First-principles data

the aqueous conversion of [Ce(C5H7O2)(OH)(H2O)5]⁺ (dodecahedral, doublet, ligand bound by 2 carbonyl O) to [Ce(C5H7O2)(OH)(H2O)5]⁺ (square antiprismatic, doublet, ligand bound by 2 carbonyl O), ligand, in any protonation state: acetylacetonate by ωB97M-V/SMD//B3LYP-D4 with 12 explicit outer waters and a learned potential's vibrations (remark: not checked against measurements; unsure by about 10 kJ/mol) => standard Gibbs energy change at 25 °C 12.0 kJ/mol
aqueous conversion of [In(SO3)(H2O)5]⁺ (pentagonal bipyramidal, singlet, ligand bound by 2 O) to [In(SO3)(H2O)4]⁺ (octahedral, singlet, ligand bound by 2 O), balanced by liquid water; ligand, in any protonation state: sulfite by ωB97M-V/SMD//B3LYP-D4 with no outer waters (remark: not checked against measurements) => standard Gibbs energy change at 25 °C 2.5 kJ/mol
aqueous conversion of [ZnCl3(H2O)]⁻ (tetrahedral, singlet) to [ZnCl3]⁻ (trigonal planar, singlet), water in the balanced reaction taken as liquid by r²SCAN-D4/SMD//B3LYP-D4 with no outer waters (remark: not checked against measurements) => standard Gibbs energy change at 25 °C 20.5 kJ/mol
aqueous conversion of [In(C3H6NO3)(H2O)4]²⁺ (octahedral, singlet, ligand bound by 1 amine N and 1 carboxyl O, protonated at alcohol O) to [In(C3H7NO3)(OH)(H2O)4]²⁺ (octahedral, singlet, ligand bound by 1 carboxyl O, protonated at alcohol O and amine N), balanced by liquid water; ligand, in any protonation state: L-serinate by PBE0-D3(BJ)/SMD//B3LYP-D4 with no outer waters (remark: not checked against measurements) => standard Gibbs energy change at 25 °C 13.4 kJ/mol
the aqueous conversion of [Ni(C6H5O3)(H2O)4]⁺ (octahedral, triplet, ligand bound by 1 carbonyl O and 1 phenolic O) to [Ni(C6H5O3)(H2O)3]⁺ (square pyramidal, triplet, ligand bound by 1 carbonyl O and 1 phenolic O), balanced by liquid water; ligand, in any protonation state: maltolate by ωB97M-V/SMD//B3LYP-D4 with no outer waters (remark: not checked against measurements) => standard Gibbs energy change at 25 °C 20.5 kJ/mol
the aqueous conversion of [Fe(H2PO2)(H2O)5]²⁺ (octahedral, sextet, ligand bound by 1 O) to [Fe(H2PO2)(H2O)6]²⁺ (pentagonal bipyramidal, sextet, ligand bound by 1 O), balanced by liquid water; ligand, in any protonation state: hypophosphite by LC-ωPBE-D3(BJ)/SMD//B3LYP-D4 with no outer waters (remark: not checked against measurements) => standard Gibbs energy change at 25 °C 45.5 kJ/mol
aqueous conversion of [Ni(C2H6NO)(H2O)4]⁺ (octahedral, triplet, ligand bound by 1 alcohol O and 1 amine N) to [Ni(C2H7NO)(OH)(H2O)3]⁺ (octahedral, triplet, ligand bound by 1 alcohol OH and 1 amine N, protonated at coordinated alcohol O), balanced by liquid water; ligand, in any protonation state: ethanolamine by r²SCAN-D4/SMD//B3LYP-D4 with no outer waters (remark: not checked against measurements) => standard Gibbs energy change at 25 °C 8.7 kJ/mol
the aqueous conversion of [Cu(C7H3NO4)(H2O)2]⁻ (tetrahedral, singlet, ligand bound by 1 carboxyl O and 1 ring N) to [Cu(C7H3NO4)(H2O)]⁻ (square planar, singlet, ligand bound by 2 carboxyl O and 1 ring N), balanced by liquid water; ligand, in any protonation state: dipicolinate by ωB97M-V/SMD//B3LYP-D4 with 12 explicit outer waters and a learned potential's vibrations (remark: not checked against measurements; unsure by about 10 kJ/mol) => standard Gibbs energy change at 25 °C 16.0 kJ/mol
aqueous conversion of [NbO(NO3)(OH)2(H2O)2] (distorted octahedral, singlet, ligand bound by 1 O) to [NbO(NO3)(OH)2(H2O)2] (pentagonal bipyramidal, singlet, ligand bound by 2 O), ligand, in any protonation state: nitrate by r²SCAN-D4/SMD//B3LYP-D4 with no outer waters (remark: not checked against measurements) => standard Gibbs energy change at 25 °C 9.9 kJ/mol
the aqueous conversion of [Co(C2H8N2)(H2O)4]³⁺ (octahedral, singlet, ligand bound by 2 amine N) to [Co(C2H8N2)(H2O)5]³⁺ (octahedral, quintet, ligand bound by 1 amine N), balanced by liquid water; ligand, in any protonation state: ethylenediamine by r²SCAN-D4/SMD//B3LYP-D4 with no outer waters (remark: not checked against measurements) => standard Gibbs energy change at 25 °C 98.1 kJ/mol
aqueous conversion of [Bi(NH3)3(H2O)3]³⁺ (roughly octahedral, singlet) to [Bi(NH3)3(H2O)5]³⁺ (dodecahedral, singlet), water in the balanced reaction taken as liquid by ωB97M-V/SMD//B3LYP-D4 with no outer waters (remark: not checked against measurements) => standard Gibbs energy change at 25 °C 7.2 kJ/mol
aqueous conversion of [Co(NH3)(H2O)5]³⁺ (octahedral, singlet) to [Co(NH3)(H2O)5]³⁺ (octahedral, quintet) by ωB97M-V/SMD//B3LYP-D4 with no outer waters (remark: not checked against measurements) => standard Gibbs energy change at 25 °C 61.1 kJ/mol
aqueous conversion of [In(C3H3O4)(H2O)5]²⁺ (octahedral, singlet, ligand bound by 1 carboxyl O, protonated at carboxyl O) to [In(C3H3O4)(H2O)6]²⁺ (capped trigonal prismatic, singlet, ligand bound by 1 carboxyl O, protonated at carboxyl O), balanced by liquid water; ligand, in any protonation state: malonate by ωB97M-V/SMD//B3LYP-D4 with 12 explicit outer waters and a learned potential's vibrations (remark: not checked against measurements; unsure by about 10 kJ/mol) => standard Gibbs energy change at 25 °C 29.0 kJ/mol
aqueous conversion of [Ru(NH3)(OH)4(H2O)] (octahedral, triplet) to [Ru(NH3)(OH)4] (trigonal bipyramidal, singlet), water in the balanced reaction taken as liquid by ωB97M-V/SMD//B3LYP-D4 with no outer waters (remark: not checked against measurements) => standard Gibbs energy change at 25 °C -6.9 kJ/mol
aqueous conversion of [Co(H2NSO3)(H2O)5]⁺ (octahedral, quartet, ligand bound by 1 amide N) to [Co(H2NSO3)(H2O)4]⁺ (octahedral, quartet, ligand bound by 1 amide N and 1 sulfuryl O), balanced by liquid water; ligand, in any protonation state: sulfamate by LC-ωPBE-D3(BJ)/SMD//B3LYP-D4 with no outer waters (remark: not checked against measurements) => standard Gibbs energy change at 25 °C 8.1 kJ/mol
the aqueous conversion of [Si(C4H4O5)(OH)2(H2O)] (trigonal bipyramidal, singlet, ligand bound by 1 alcohol O and 1 carboxyl O, protonated at carboxyl O) to [Si(C4H4O5)(OH)2] (tetrahedral, singlet, ligand bound by 1 alcohol O and 1 carboxyl O, protonated at carboxyl O), balanced by liquid water; ligand, in any protonation state: L-malate by PBE0-D3(BJ)/SMD//B3LYP-D4 with no outer waters (remark: not checked against measurements) => standard Gibbs energy change at 25 °C -6.4 kJ/mol